Simulation summary

Q: What does transition-state theory on r²SCAN+rVV10 give for the etch step (*Si)2SiF2 + HCl(g) → (*Si)SiClF2 + *SiH (HCl breaking the Si-Si back bond; once the site has reacted with 1 F2) on F-covered Si(111) with one adatom bound to each topmost Si (supercell cross-section 1.15 nm²) (remark: this method missed its lab check on barriers; an adsorbed atom starts beneath the surface)?
A: The log10 of the rate of crossing the barrier in s⁻¹ (from the gas at 1 Torr, per free site, 25 °C) is -18.7, the log10 of the rate of crossing the barrier in s⁻¹ (from the gas at 1 Torr, per free site, 250 °C) is -9.7, the log10 of the rate of crossing the barrier in s⁻¹ (from the gas at 1 Torr, per free site, 600 °C) is -4.7, the log10 of the rate constant of crossing the barrier in s⁻¹ (from the adsorbed state, 25 °C) is -12.4 and the log10 of the rate constant of crossing the barrier in s⁻¹ (from the adsorbed state, 250 °C) is -2.5.

Q: What does transition-state theory on RPBE//r²SCAN+rVV10 give for the etch step (*O)SiF3 + FNO(g) → *ONO + SiF4(g) (FNO breaking the last Si-O back bond; once the site has reacted with 2 HF) on F/α-cristobalite SiO$_{2}$(101) at a coverage of 4.9 nm⁻² (supercell cross-section 1.63 nm²) (remark: r2SCAN+rVV10 missed its lab check on barriers; a lower path may exist)?
A: The log10 of the rate of crossing the barrier in s⁻¹ (from the gas at 1 Torr, per free site, 25 °C) is -18.9, the log10 of the rate of crossing the barrier in s⁻¹ (from the gas at 1 Torr, per free site, 250 °C) is -10.7 and the log10 of the rate of crossing the barrier in s⁻¹ (from the gas at 1 Torr, per free site, 600 °C) is -6.1.

Task: estimate the transition-state theory on RPBE//r²SCAN+rVV10 result for the etch step CH3Cl(g) → CH3 (on 1 Ge) + Cl (on 1 Ge) (CH3Cl breaking its C-Cl bond) on clean Ge(100)-p(2×2) with buckled dimers (1.28 nm^2 surface supercell) (remark: not checked against measurements).
Answer: log10 of the rate of crossing the barrier in s⁻¹ (from the gas at 1 Torr, per free site, 25 °C) -6.6, log10 of the rate of crossing the barrier in s⁻¹ (from the gas at 1 Torr, per free site, 250 °C) -2.9 and log10 of the rate of crossing the barrier in s⁻¹ (from the gas at 1 Torr, per free site, 600 °C) -0.7

Q: What does transition-state theory on HSE06-D3(BJ)//r²SCAN+rVV10 with a CCSD(T) cluster correction give for the reaction Si2H6(g) → Si2H5* + H* (dissociative adsorption) at two bonded surface atoms (bare Ge and bare Ge) on otherwise H-terminated Si(110) (periodic surface cell, 1.25 nm²) (remark: r2SCAN+rVV10 missed its lab check on barriers)?
A: The log10 of the rate of crossing the barrier in s⁻¹ (from the gas at 1 Torr, per free site, 400 °C) is -0.6, the log10 of the rate of crossing the barrier in s⁻¹ (from the gas at 1 Torr, per free site, 600 °C) is 0.0, the log10 of the rate of crossing the barrier in s⁻¹ (from the gas at 1 Torr, per free site, 800 °C) is 0.4, the log10 of the rate of crossing the barrier in s⁻¹ (from the gas at 1 Torr, per free site, 1000 °C) is 0.7, the log10 of the rate constant of crossing the barrier in s⁻¹ (from the adsorbed state, 400 °C) is 6.8 and the log10 of the rate constant of crossing the barrier in s⁻¹ (from the adsorbed state, 600 °C) is 7.9.